Calculated properties

LaScCo4Ni2C2 [I4/mmm]
functional: r²SCAN
remark: doubtful: the cell and its end members may not have kept one structure
ΔH_mix relative to ScCo2NiC (P4/mmm) and LaCo2NiC (P4/mmm): 27.46 meV per atom